| Crystal | Space group | System | Functional | Remark | CBM effective mass [m₀] |
|---|---|---|---|---|---|
| ordered Zr0.5Ti0.5O2 | P-421m | uniaxial [001] strain of +1% | DFT-HSE06 | doubtful | 1.21 |
| S2As2O9 | P21/c | - | LMBJ | - | 1.80 |
| RuBeSi | I4mm | - | DFT-HSE06 | - | 0.63 |
| Cd2PbSeTe2 | P3m1 | P = 1 GPa | DFT-r2SCAN | doubtful | 0.69 |
| SrC2 | C2/m | - | DFT-HSE06 | - | 0.51 |
| Ga4BP5 | R3m | - | AK13 | - | 0.25 |
| Cd5MgS4Te2 | P3m1 | - | DFT-HSE06 | - | 0.16 |
| Cu2ScYO2Se2 | P4mm | - | SCAN+rVV10 | - | 2.05 |